Simulation summary

At the SevenNet-l3i5+D3(BJ) (machine-learned potential) level, a neutral cesium-site vacancy (VCs) (next to 7 Au) in Cs4Au3Ag [Pmm2, orthorhombic] (supercell size: 32 atoms, reference: pure elements) (remark: doubtful: it relaxed to a cell whose proportions differ from the given one's by over 8%) shows a formation energy of 0.94 eV.
At the DFT (LDA) level, a neutral tin-on-bromine antisite defect (SnBr) (2-fold site) in tin(II) bromide [P63/m, hexagonal] (36-atom supercell, Sn-rich conditions) (remark: doubtful: it includes the strain energy of another functional's geometry) shows a formation energy of 1.85 eV.
At the PET-OMat-S (machine-learned potential) level, a neutral hafnium-site vacancy (VHf) (site 1 of 2) in Hf2ZrN2 [R3m, rhombohedral] (supercell size: 35 atoms, reference: pure elements) shows a formation energy of 2.44 eV.
At the DFT (LDA) level, a neutral germanium-site vacancy (VGe) (site 3 of 3) in Ge5Si2C [Cmm2, orthorhombic] (supercell size: 32 atoms, reference: pure elements) (remark: doubtful: it includes the strain energy of another functional's geometry) shows a formation energy of 1.59 eV.
According to r2SCAN+D3(BJ), a neutral tellurium-on-indium antisite defect (TeIn) in AuInTe2 [Pbcn, orthorhombic] (supercell size: 32 atoms, reference: pure elements) (remark: doubtful) has a formation energy of 2.29 eV.
According to DFT-PBEsol, a neutral tin-site vacancy (VSn) in Ti5Sn2 [C2/m, monoclinic] (28-atom supercell, Sn-rich conditions) has a formation energy of 3.51 eV.
At the r2SCAN+rVV10 level, a neutral zinc-site vacancy (VZn) in NiAu2Zn [P4/mmm, tetragonal] (supercell size: 32 atoms, reference: pure elements) shows a formation energy of 1.38 eV.
At the DFT-PBEsol level, a neutral phosphorus-site vacancy (VP) (next to 4 Sc, 4 Ti and 1 Zr) in ScZrTi2P2 [I4mm, tetragonal] (supercell size: 30 atoms, reference: pure elements) shows a formation energy of 4.90 eV.